{"compound": "amorphous InGaZnO4 (cooled at 270 K/ps)", "system": "O atom (bonded to 1 In, 2 Ga and 1 Zn; to 1 In and 2 Ga without the defect; 3.03 Å from the defect) at an O vacancy (charge 0; the missing O was bonded to 1 In and 2 Ga; nearest metals Ga at 1.4 Å, Ga at 1.5 Å, In at 2.3 Å, In at 3.3 Å and In at 3.7 Å)", "method": "r2SCAN meta-GGA", "remark": "not checked against measurements; a learned potential made the glass; includes a lasting rearrangement of the glass; with the core hole its sign may differ", "O 1s XPS binding energy shift (initial-state approximation) referenced to the mean of all O sites in the defect-free film [eV]": 0.60, "initial-state oxygen 1s core-electron binding energy minus that of the same atom without the defect [eV]": 0.26}